Simulation summary

formula, symmetry, system, experimental value, method, remark, result
CsPd4Ge2Si, P4/mmm, -, -, DFT (r2SCAN), -, rigidity modulus 25 GPa; modulus of elasticity in tension 65 GPa
Ca2Al2Ge2Te, R-3m, -, -, DFT (r2SCAN), -, mass density 3.91 g/cm3; cohesive energy Ec 3.86 eV per atom
Lu-Rh-Al compound LuRhAl, Pnma, (1 0 1) facet, -, RPBE, "on (101), next to Al, Lu and Rh", "final-state energy EFS for N2 dissociation (adjacent fragments, RPBE) -0.73 eV"
lithium magnesium zinc nitride Li10Mg3Zn7N10, P-4m2, -, -, hybrid DFT (HSE06), -, calculated VBM–CBM gap 2.17 eV
GdAg2RhC16N12, Pm, -, -, r²SCAN+rVV10, the magnetic order is undecided, magnetic moment 0.22 μB per atom
hafnium nitride Hf4N3, R3m, -, -, DFT (r2SCAN), -, V/N 13.2 Å³ per atom
ordered MgTe0.2Se0.8, R3m, -, -, HSE06+D3, -, calculated VBM–CBM gap 1.95 eV
tantalum molybdenum nitride Ta7MoN8, P-6m2, -, -, DFT (r2SCAN), -, mass density 14.33 g/cm3; decomposition energy ΔEd (compound minus competing phases) 31 meV atom⁻¹; cohesive energy Ec 7.45 eV per atom; DOS(EF) 0.13 per eV per atom
B8 beryllium telluride, -, -, "BeTe (F-43m): cohesive energy = 661 kJ/mol (heats of formation); BeTe (zincblende, F-43m): density = 5.09 g/cm³ (calculated density)", r²SCAN+rVV10, -, mass density 5.89 g/cm3; decomposition energy ΔEd (compound minus competing phases) 544 meV atom⁻¹; cohesive energy Ec 3.10 eV per atom; DOS(EF) 0.12 per eV per atom
barium calcium oxide BaCa2O3, P-3m1, -, -, "r²SCAN (on a learned potential's structures, which DFT didn't relax again where its forces were small, with any size correction from that potential's own relaxations)", -, copper interstitial migration energy along the most favorable pathway 0.56 eV
BaSrSF2, Amm2, -, -, DFT (r2SCAN), -, V/N 23.1 Å³ per atom
copper platinum oxide Cu6PtO8, P2/m, -, -, hybrid DFT (HSE06), -, V/N 12.4 Å³ per atom
sodium strontium calcium phosphide Na3Sr24Ca46P47, P31m, -, -, "a learned potential, on a structure that the potential relaxed and DFT didn't", -, "V_MLIP (MLIP-relaxed geometry, not DFT-relaxed) 28.31 Å³ per atom; formation energy from a machine-learning potential on its own relaxed structure without DFT relaxation -1.235 eV per atom; ML-potential decomposition energy (negative if stable, structure relaxed by the potential and not by DFT) 28 meV atom⁻¹"
Mg3HgO2F4, C2/m, -, -, hybrid DFT (HSE06), -, calculated VBM–CBM gap 5.55 eV
Bi12In19RhO48, R-3, -, -, r²SCANh, -, calculated VBM–CBM gap 2.97 eV
Mo-Be compound Mo3Be2, P4/mbm, -, -, DFT (r2SCAN), -, V/N 12.4 Å³ per atom